Simulation summary

crystal	symmetry	method	CBM effective mass [m_e]
SnGeBi4Te8	C2/m	rev-vdW-DF2	0.12